Calculated properties

Formula & Space group & System & Method & Remark & Result \\
\hline
Al$_5$GaN$_5$P & R3 & Ge-for-Al substitution (site 1 of 3), 1 in every 10 substituted & rMS-RPBEl & - & total spin moment m$_s$ of the cell 0.919 μB; maximum local spin moment 0.195 μB \\
Al$_2$As$_2$In$_3$Sb$_3$ & R3m & Sn-for-Sb substitution (site 1 of 3), doped with 16.7% tin & hybrid DFT (HSE06) & doubtful: the moment doesn't fit the electron count, so bands are partly filled on this k-mesh & total spin moment m$_s$ of the cell 0.575 μB; maximum local spin moment 0.299 μB \\
BGa$_3$NP$_3$ & Amm2 & neutral Ga on the B site, supercell size: 48 atoms, reference: pure elements & DFT-PBEsol & - & defect formation enthalpy ΔH$_f$ 0.05 eV \\
GaKPo$_2$ & I4/mcm & Pb-for-Ga substitution, 1 in every 8 substituted & DFT (LDA) & doubtful: it includes the strain energy of another functional's geometry & substitutional energy 0.45 eV \\
GaAl7P4As4 & Cm & - & PET-MAD-S 1.6+D3(BJ) (machine-learned potential) & - & G$_{VRH}$ 43.98 GPa; polycrystalline Young's modulus (Hill) 110.5 GPa; Poisson's ratio (Voigt–Reuss–Hill average) 0.256; H$_V$ (empirical estimate) 6.640 GPa \\
Cl$_5$FeTl$_3$ & Fmmm & - & DFT-PBEsol & - & maximum local spin moment 3.294 μB \\
CuGeSr & P$\bar{6}$m2 & - & WC & doubtful & N(E) within ~0.4 eV of E$_F$ 0.577 states/eV per atom \\
(100) B$_4$InSb$_5$ surface & Imm2 & film thickness 3.7 Å & DFT-PBEsol & - & γ$_{surf}$ 0.72 J m-2 \\
NiCuZnAl & F-43m & (110) surface, 6.1 Å film & DFT (LDA) & - & calculated VBM–CBM gap 0.00 eV \\
BaCa$_8$Sr$_4$ & C2/m & - & HSEsol & - & N(E) within ~0.4 eV of E$_F$ 0.939 states/eV per atom \\
Y2SnC & R-3m & - & PET-OMat-S (machine-learned potential) & without LO-TO splitting & highest optical phonon frequency at Γ 431 1/cm \\
AlMo$_6$Pt & P$\bar{4}$m2 & - & optB88-vdW & - & N(E) within ~0.4 eV of E$_F$ 0.774 states/eV per atom \\
(001) LaPdSn$_2$ surface & Cmcm & film thickness 4.6 Å & r2SCAN+SOC & doubtful: it includes the strain energy of another functional's geometry & γ$_{surf}$ 0.89 J m-2 \\
CaPd3Au2 & P6/mmm & - & mBEEF & - & N(E) within ~0.4 eV of E$_F$ 0.552 states/eV per atom \\
CdCs$_2$HgLi$_2$Se$_4$ & C222 & - & DFT-PBEsol & - & volume 27.6 A^3/atom \\
(110) CTeY$_3$ surface & Cmcm & film thickness 14.6 Å & DFT (r2SCAN) & - & N(E) within ~0.2 eV of E$_F$ 0.718 states/eV per atom \\
Nb$_6$S$_8$Sn & P$\bar{3}$ & Cl-for-S substitution (4-fold site), 1 in every 24 substituted & DFT-PBEsol & - & cell parameter a 9.487 angstrom; unit-cell edge length c 3.349 angstrom; ⟨d⟩ from the doped site to its 4 NNs 2.555 angstrom; per-atom volume change ΔV/V$_0$ 0.273 % \\
Hg$_3$S$_2$Se$_2$Zn & Pmm2 & P-for-S substitution (next to 4 Hg), 1 in every 8 substituted & r2SCAN-L & doubtful: it includes the strain energy of another functional's geometry & substitutional energy 1.44 eV \\
(101) Al$_5$NiRu$_4$ surface & P4/mmm & film thickness 11.7 Å & hybrid DFT (HSE06) & - & work function φ 3.72 eV \\
HgTeO$_3$ (mercury(II) tellurite) & P$\bar{1}$ & Ga-for-Hg substitution (5-fold site), 1 in every 8 substituted & r2SCAN+D3(BJ) & - & total spin moment m$_s$ of the cell 1 μB; maximum local spin moment 0.159 μB \\
AgAuBr$_6$Cs$_8$ & Immm & - & DFT (r2SCAN) & - & electron effective mass m* 0.62 mₑ \\
(100) AlFeGa surface & I4mm & film thickness 12.1 Å & hybrid DFT (HSE06) & doubtful & work function φ 4.13 eV \\
TiNi2Cu & Pmmn & (100) surface, 6.3 Å film & HSE12s & doubtful: it includes the strain energy of another functional's geometry & γ$_{surf}$ 1.93 J m-2 \\
AlAs$_4$In$_5$P$_2$ & P1 & Ga-for-In substitution (site 1 of 5), 1 in every 15 substituted & WC & - & calculated max. energy gap near E$_F$ 0.306 eV; calculated E$_{gap}$ (HOMO-LUMO) 0.306 eV \\